Computed values

PBEsol gives HfMo₂ in Fd3̄m a lattice parameter a of 7.493 Å. Experiment gives it a = 7.56 Å (C15 Cu2Mg type). PBE gives a N_C center (3-fold site) in NbSiC₂ in R3m (1 in every 14 substituted) a lattice parameter a of 3.186 Å, a lattice parameter c of 16.80 Å, a doped-site bond distance d_avg, averaged over the 3 nearest neighbours of 1.905 Å and a lattice volume change on a per-atom basis of -0.753 %. PBEsol predicts that a Bi_Si center in SnSiO₄ in Cmmm (1 in every 4 substituted) has a lattice parameter a of 6.529 Å, a unit-cell parameter b of 6.537 Å, a lattice parameter c of 3.047 Å, a doped-site bond distance d_avg, averaged over the 6 nearest neighbours of 2.174 Å and a lattice volume change on a per-atom basis of 8.921 %. r2SCAN predicts that Ge substituting for C in Sr2Sc2CAs2 in P-6m2 (1 in 4) has a lattice parameter a of 4.125 Å, a lattice parameter c of 12.77 Å, a doped-site bond distance d_avg, averaged over the 3 nearest neighbours of 2.715 Å and a lattice volume change on a per-atom basis of 4.830 %. rev-vdW-DF2 predicts that an Ag_Fe center in CdI2-type FeI₂ (dopant: Ag, 25%) has a lattice parameter a of 4.041 Å, a lattice parameter c of 6.657 Å, a doped-site bond distance d_avg, averaged over the 6 nearest neighbours of 2.930 Å and a lattice volume change on a per-atom basis of 3.157 %. rev-vdW-DF2 predicts that SnBiInTe4 in R3m has a lattice parameter a of 4.396 Å, a lattice parameter c of 40.97 Å, a density of 6.924 g/cm3, a mean nearest-neighbour distance of 3.059 Å and a mean interlayer distance of 13.66 Å. PBE+D3(BJ) gives SnSSe in P3m1 a lattice parameter a of 3.747 Å, a lattice parameter c of 11.82 Å, a density of 5.305 g/cm3, a mean nearest-neighbour distance of 2.638 Å and a mean interlayer distance of 5.912 Å. PBEsol gives a Ni_Co center in CoFe in P3̄m1 (12.5% Ni doping, +1.5% biaxial strain in the (0001) plane) (remark: not the ground state; doubtful) a lattice parameter a of 2.485 Å and a doped-site bond distance d_avg, averaged over the 12 nearest neighbours of 2.458 Å. PBEsol gives a Sb_Si center (9-fold site) in α-Ta₅Si₃ (dopant: Sb, 16.7%) a lattice parameter a of 6.598 Å, a lattice parameter c of 11.94 Å, a doped-site bond distance d_avg, averaged over the 9 nearest neighbours of 2.715 Å and a lattice volume change on a per-atom basis of 3.897 %. PBE predicts that a S_As center (site 3 of 5) in Al₈P₃As₅ in Cm (1 in every 10 substituted) has a lattice parameter a of 26.00 Å, a unit-cell parameter b of 3.986 Å, a lattice parameter c of 6.911 Å, a doped-site bond distance d_avg, averaged over the 4 nearest neighbours of 2.463 Å and a lattice volume change on a per-atom basis of -1.150 %. r2SCAN gives L11 PtCu in R-3m a lattice parameter a of 2.724 Å and a lattice parameter c of 12.75 Å. Experiment gives it a = 2.7, c = 12.9 Å (L1_1 (rhombohedral, ordered)). r2SCAN predicts that a Ga_Zn center (next to 4 S) in Zn₅S₃Se₂ in I4̄m2 (1 in every 25 substituted) has a lattice parameter a of 3.905 Å, a lattice parameter c of 27.53 Å, a doped-site bond distance d_avg, averaged over the 4 nearest neighbours of 2.457 Å and a lattice volume change on a per-atom basis of 0.984 %. PBEsol predicts that NbReSi in P31m has a lattice parameter a of 6.821 Å and a lattice parameter c of 3.270 Å. PBEsol gives a F_O center (next to 2 Re) in ReMoO₆ in P4mm (dopant: F, 8.33%) a lattice parameter a of 5.335 Å, a lattice parameter c of 3.835 Å, a doped-site bond distance d_avg, averaged over the 2 nearest neighbours of 2.014 Å and a lattice volume change on a per-atom basis of 1.080 %. PBEsol gives an Y_La center in LaCu₂ in P6/mmm (1 in every 12 substituted) a lattice parameter a of 4.263 Å, a lattice parameter c of 3.725 Å, a doped-site bond distance d_avg, averaged over the 12 nearest neighbours of 3.037 Å and a lattice volume change on a per-atom basis of -0.668 %. PBEsol predicts that a Sn_Al center (site 2 of 2) in Na₂AgAl₃O₆ in C2/m (1 in every 12 substituted) has a lattice parameter a of 11.27 Å, a unit-cell parameter b of 8.739 Å, a lattice parameter c of 5.056 Å, a doped-site bond distance d_avg, averaged over the 6 nearest neighbours of 2.081 Å and a lattice volume change on a per-atom basis of 3.797 %.